Within harmonic transition-state theory on rev-vdW-DF2, CH$_3$CHCH$_2$(ads) → CH$_3$CCH$_2$(ads) + H(ads) on Al/Cu-terminated θ-CuAl$_2$(101) (remark: this method missed its lab check on barriers) is found to have a log10 of the forward rate constant in s⁻¹ (200 °C) of 2.5, a log10 of the forward rate constant in s⁻¹ (300 °C) of 4.3, a log10 of the forward rate constant in s⁻¹ (400 °C) of 5.6, a log10 of the backward rate constant in s⁻¹ (300 °C, per site at unit coverages) of 2.3 and a log10 of the reaction probability per collision from the gas (300 °C) of -9.6.
the reaction Al(CH3)2ClF* → Al(CH3)2F* + Cl* on Al-terminated D023-ZrAl3(110) was studied in harmonic transition-state theory on rev-vdW-DF2 (remark: this method missed its lab check on barriers; the barrier may be too low, as DFT didn't follow the whole path), where its log10 of the forward rate constant in s⁻¹ (200 °C) equals 7.2, its log10 of the forward rate constant in s⁻¹ (300 °C) equals 8.2, its log10 of the forward rate constant in s⁻¹ (400 °C) equals 8.8 and its log10 of the backward rate constant in s⁻¹ (300 °C, per site at unit coverages) equals 7.8.
Within harmonic transition-state theory on optB88-vdW//rev-vdW-DF2, CO_ad → C$_{ad}$ + O_ad on the (100) surface of Rh (remark: the same calculation in rev-vdW-DF2 missed its lab check on barriers) is found to have a log10 of the forward rate constant in s⁻¹ (200 °C) of -10.0, a log10 of the forward rate constant in s⁻¹ (300 °C) of -6.1, a log10 of the forward rate constant in s⁻¹ (400 °C) of -3.4, a log10 of the backward rate constant in s⁻¹ (300 °C, per site at unit coverages) of -2.8 and a log10 of the reaction probability per collision from the gas (300 °C) of -4.3.
the conversion of adsorbed CH$_3$CH$_2$I to adsorbed CH$_2$CH$_2$I plus adsorbed hydrogen on Ru(0001) covered beforehand by 0.6 p-cymene per nm² (1.59 nm² cell, cymene: p-cymene) was studied in harmonic transition-state theory on RPBE//rev-vdW-DF2 (remark: the saddle is mainly another motion than the bond's breaking; may be too fast, as any rise to the separated fragments isn't counted; a reactant or product has no intact minimum; further bonds break past the saddle), where its log10 of the forward rate constant in s⁻¹ (200 °C) equals 11.7, its log10 of the forward rate constant in s⁻¹ (300 °C) equals 11.9 and its log10 of the forward rate constant in s⁻¹ (400 °C) equals 12.1.
Within harmonic transition-state theory on rev-vdW-DF2, the elementary step H$_2$* + F* → HF* + H* on RuAl(110) with mixed Al/Ru termination (remark: this method missed its lab check on barriers; DFT didn't follow the whole path; the saddle is mainly another motion than the bond's breaking) is found to have a log10 of the forward rate constant in s⁻¹ (200 °C, per site at unit coverages) of 1.6, a log10 of the forward rate constant in s⁻¹ (300 °C, per site at unit coverages) of 3.6, a log10 of the forward rate constant in s⁻¹ (400 °C, per site at unit coverages) of 5.0 and a log10 of the backward rate constant in s⁻¹ (300 °C, per site at unit coverages) of 9.9.
the reaction IrCp(CO)2* → Ir(CO)2* + (Cp)* on Ir(111) precovered with 5.6 NH per nm² (1.61 nm² cell) was studied in harmonic transition-state theory on rev-vdW-DF2 (remark: this method missed its lab check on clean surfaces' barriers; the layer rearranges into a lower form than its reference; the layer has a lower arrangement that the search missed; the barrier may be too high, as the path starts above the reactants' lowest state; counts from the reactant's rearranged layer; the top may be too high, as its layer is in a higher form than the reactant's; the search may have missed a lower arrangement of the layer; no saddle was found on the path; may be too fast, as any rise to the separated fragments isn't counted), where its log10 of the forward rate constant in s⁻¹ (200 °C) equals -12.6, its log10 of the forward rate constant in s⁻¹ (300 °C) equals -7.7 and its log10 of the forward rate constant in s⁻¹ (400 °C) equals -4.3.
the reaction Hf(NH2)(HF)F2* → Hf(NH2)F2* + HF* on Hf/N-terminated HfN(100) was studied in harmonic transition-state theory on RPBE//rev-vdW-DF2 (remark: freeing the products takes more than this barrier; a reactant or product has no intact minimum), where its log10 of the forward rate constant in s⁻¹ (200 °C) equals 13.0, its log10 of the forward rate constant in s⁻¹ (300 °C) equals 13.1 and its log10 of the forward rate constant in s⁻¹ (400 °C) equals 13.1.
Within harmonic transition-state theory on r2SCAN+rVV10//rev-vdW-DF2, the surface reaction CH$_3$C(CH$_3$)N* → CH$_3$C(CH$_2$)N* + H* over η2-CuAl(001) (Al/Cu termination, b < c < a setting) (remark: the same calculation in rev-vdW-DF2 missed its lab check on barriers) is found to have a log10 of the forward rate constant in s⁻¹ (200 °C) of 0.3, a log10 of the forward rate constant in s⁻¹ (300 °C) of 2.3, a log10 of the forward rate constant in s⁻¹ (400 °C) of 3.7 and a log10 of the backward rate constant in s⁻¹ (300 °C, per site at unit coverages) of 3.0.
Within harmonic transition-state theory on r2SCAN+rVV10//rev-vdW-DF2, the reaction H$_2$* + Cl* → HCl* + H* on Mo(321) precovered with 7.2 Cl per nm² (1.11 nm² cell) (remark: the same calculation in rev-vdW-DF2 missed its lab check on clean surfaces' barriers; the barrier may be too high, as the path starts above the reactants' lowest state) is found to have a log10 of the forward rate constant in s⁻¹ (200 °C, per site at unit coverages) of -4.9, a log10 of the forward rate constant in s⁻¹ (300 °C, per site at unit coverages) of -1.8, a log10 of the forward rate constant in s⁻¹ (400 °C, per site at unit coverages) of 0.3 and a log10 of the backward rate constant in s⁻¹ (300 °C, per site at unit coverages) of 7.2.
reaction of adsorbed Ni(tmeda)Cl$_2$ with adsorbed AlI$_3$ to give adsorbed Ni(tmeda)Cl and adsorbed AlClI$_3$ on Al-terminated Ni$_2$Al$_3$(10$\bar{1}$1) (tmeda: tetramethylethylenediamine) was studied in harmonic transition-state theory on RPBE//rev-vdW-DF2 (remark: further bonds break past the saddle), where its log10 of the forward rate constant in s⁻¹ (200 °C, per site at unit coverages) equals 7.3, its log10 of the forward rate constant in s⁻¹ (300 °C, per site at unit coverages) equals 8.3 and its log10 of the forward rate constant in s⁻¹ (400 °C, per site at unit coverages) equals 9.0.
Al(CH$_3$)$_2$Cl* → Al(CH$_3$)$_2$* + Cl* on Al/Ni-terminated NiAl(110) with 2.4 acac per nm² (1.64 nm² cell, acac: acetylacetonate) was studied in harmonic transition-state theory on r2SCAN+rVV10//rev-vdW-DF2 (remark: the same calculation in rev-vdW-DF2 missed its lab check on clean surfaces' barriers; the saddle has no imaginary mode on a rigid slab; may be too fast, as any rise to the separated fragments isn't counted), where its log10 of the forward rate constant in s⁻¹ (200 °C) equals 12.5, its log10 of the forward rate constant in s⁻¹ (300 °C) equals 12.6, its log10 of the forward rate constant in s⁻¹ (400 °C) equals 12.6 and its log10 of the reaction probability per collision from the gas (300 °C, if the layer doesn't block it) equals 0.0.
the reaction Ti(N(CH3)2)3(Cp)* → Ti(cyclo[CCHCHCHCH])(N(CH3)2)3* + H* on Si-terminated C54-TiSi2(111) precovered with 8.8 Si per nm² (1.82 nm² cell) was studied in harmonic transition-state theory on RPBE//rev-vdW-DF2 (remark: the search may have missed a lower arrangement of the layer; the barrier may be too low, as DFT didn't follow the whole path; may be too fast, as any rise to the separated fragments isn't counted; the reactant is unbound in this method, so this means little), where its log10 of the forward rate constant in s⁻¹ (200 °C) equals -0.8, its log10 of the forward rate constant in s⁻¹ (300 °C) equals 1.6 and its log10 of the forward rate constant in s⁻¹ (400 °C) equals 3.3.
the reaction Al(CH3)* + H* → Al* + CH4* on Pt(111) was studied in harmonic transition-state theory on rev-vdW-DF2 (remark: this method missed its lab check on barriers), where its log10 of the forward rate constant in s⁻¹ (200 °C, per site at unit coverages) equals -3.5, its log10 of the forward rate constant in s⁻¹ (300 °C, per site at unit coverages) equals -0.8, its log10 of the forward rate constant in s⁻¹ (400 °C, per site at unit coverages) equals 1.2 and its log10 of the backward rate constant in s⁻¹ (300 °C, per site at unit coverages) equals 4.7.
Within harmonic transition-state theory on RPBE//rev-vdW-DF2, H transfer from adsorbed SiH$_3$I to the Ni/Si-terminated NiSi(010) surface (unit cell with b < a < c) to give SiH$_2$I* and H* (remark: it probably has a faster way to split) is found to have a log10 of the forward rate constant in s⁻¹ (200 °C) of 12.5, a log10 of the forward rate constant in s⁻¹ (300 °C) of 12.6, a log10 of the forward rate constant in s⁻¹ (400 °C) of 12.7, a log10 of the backward rate constant in s⁻¹ (300 °C, per site at unit coverages) of 7.8 and a log10 of the reaction probability per collision from the gas (300 °C) of -2.2.